First-principles data

Compound & Symmetry & Case & Functional & Remark & Result \\
\hline
AlN:Mg,Ta (16.7 and 8.33 cat%, respectively), layered hexagonal structure with the layers fixed flat & - & clamped to the wurtzite phase's (0001) plane at +3% biaxial strain, one quasi-random Al36Mg8Ta4N48 cell & r²SCAN+rVV10 & not checked against measurements & a lattice parameter 3.275 Å; c-axis length 4.294 Å \\
gas-phase reaction HCl + cyclo[OSiH2OSiH2OSiH2OSiH2] → HOSiH2OSiH2OSiH2OSiH2Cl & - & second reactant: a molecular model of a siloxane ring of four Si; surface modeled: silica & ωB97X-D3(BJ) & - & entropy of reaction at 298 K and 1 bar -120.7 J/(mol K); zero-point energy correction to the reaction enthalpy 12.1 kJ/mol \\
zinc-blende InP & F-43m & interstitial Ge, in the lowest form on its migration path & DFT-HSE06 & the same calculation in r2SCAN missed its lab check & defect relaxation volume in charge state +2 at EF = E_VBM 24.6 Å^3; relaxation volume ΔV_rel of the +2 charge state, Fermi energy at the conduction band edge 52.9 Å^3 \\
TiF4 adsorbed on bare Ge(100), with buckled dimers (p(2×2)) & - & coverage 0.78 per nm², intact & r²SCAN+rVV10 & this method missed its lab check & electronic adsorption energy ΔE_ads, exothermic negative -0.67 eV \\
a shorted capacitor of polar (Pca21) Hf0.5Zr0.5O2 (001) between Ir(110) electrodes & - & 8 cation planes thick, ordered alloy, fcc Ir strained to fit the film, abrupt single-domain model, polarization counted from cubic fluorite & r²SCAN+rVV10 & not checked against measurements & E⊥ in the film (normal to the film plane, negative if opposing P) 0.5 MV/cm \\
one added water molecule (whole or as two hydroxyls) in amorphous Ga-Zn oxide (Ga:Zn = 1:5) & - & at a site beside a void where it rests at charge 0 as two hydroxyls, with O bonded to Zn at 1.94 Å, Zn at 2.01 Å, Zn at 2.36 Å, and O bonded to Zn at 2.12 Å, Zn at 2.13 Å, Zn at 2.14 Å & DFT-r2SCAN & a learned potential made the glass; not checked against measurements, and a related check on crystals missed; one site in one model & total energy of the two-hydroxyl configuration minus that of the molecular configuration -0.72 eV \\
LaSn2 & Cmmm & r2SCAN structure, axes a < c < b & PBEsol + Boltzmann transport with a constant relaxation time & the same calculation in r2SCAN missed its lab check on Hall coefficients for a constant mean free path & normal Hall coefficient at 295 K (low field along a, negative for n-type conduction) 7.41 ×10⁻¹⁰ m³/C; ordinary Hall coefficient R0 at 295 K in a weak field parallel to b (negative for electron-like carriers) -3.89 ×10⁻¹⁰ m³/C; low-field ordinary Hall coeff. (295 K, B ∥ c, n-type negative) 2.14 ×10⁻¹⁰ m³/C; direction-averaged ordinary low-field Hall coefficient RH at 295 K (negative for electrons) 1.89 ×10⁻¹⁰ m³/C \\
CH3(ads) on θ-CuAl2(001) (Al-term., 21.9 Cu/nm² preadsorbed) & - & 1.46 nm² cell & optB88-vdW//rev-vdW-DF2 & the same calculation in rev-vdW-DF2 missed its lab check on clean surfaces; the surface itself rearranges; the layer rearranges into a lower form than its reference; the layer has a lower arrangement that the search missed; the layer is metastable & adsorbate binding energy (negative = attractive) -1.19 eV; change in adsorption energy relative to the clean surface (positive = weaker binding) 1.11 eV \\
a-In-Ga-O (cation ratio In:Ga = 1:1) & - & O atom (bonded to 3 In and 1 Ga; to 2 In and 1 Ga without the defect; 3.51 Å from the defect) at interstitial H (charge +1; as a hydroxyl; nearest metals Ga at 2.4 Å, In at 2.7 Å, Ga at 2.8 Å, In at 2.9 Å and In at 3.1 Å) & DFT-r2SCAN & not checked against measurements; a learned potential made the glass; includes a lasting rearrangement of the glass; without the cell's charged background, about 0.2 eV higher per unit of positive charge; with the core hole its sign may differ & initial-state O 1s core-level binding energy shift relative to the O average in the defect-free film 0.21 eV; change in the atom's initial-state O 1s binding energy on introducing the defect 0.50 eV \\
Ta on Zr's site beside an adatom of H in free-standing monolayer 1T-ZrS2 & - & - & DFT-HSE06 & not checked against measurements & formation energy when neutral (from bcc Ta, H2 gas and hcp Zr) 2.82 eV \\
adsorbed Al(CH3)2ClF on the Al-terminated γ-TiAl(110) surface & - & - & rev-vdW-DF2 & - & net atoms-in-molecules (AIM) charge of the adsorbate -0.99 e; change in work function due to adsorption of one adsorbate per 1.37 nm² 0.26 eV; largest harmonic frequency of the adsorbed species 3005 cm-1 \\
Zn(C2H5)F* → ZnF* + C2H5* on Mo(110) & - & - & RPBE//rev-vdW-DF2 & this method puts whole depositions too far uphill & ΔE of reaction with adsorbates at infinite separation -0.87 eV \\